DFT results

| Crystal | System | Method | Transition level (4+/2+) above E_v [eV] | Transition level (4+/2+) below E_c [eV] | Transition level (2+/0) above E_v [eV] | Transition level (2+/0) below E_c [eV] | Transition level (0/2-) above E_v [eV] | Transition level (0/2-) below E_c [eV] |
|---|---|---|---|---|---|---|---|---|
| kyanite (Al2O5Si) | interstitial silicon (Si_i) | HSE | 3.82 | 3.90 | 5.04 | 2.67 | 6.19 | 1.53 |